With LDA, we obtain for cubic Laves phase MgCu₂ a G (polycrystalline average) of 45.5 GPa, an orientation-averaged Young's modulus of 121 GPa, a Poisson's ratio (polycrystalline average) of 0.328, an elastic stiffness constant C11 of 163 GPa, an elastic stiffness constant C12 of 93.7 GPa and an elastic stiffness constant C13 of 93.7 GPa. Experimentally, it has a shear modulus of 36 GPa (Voigt average from measured stiffnesses), a C11 of 125 GPa and a C12 of 71.7 GPa.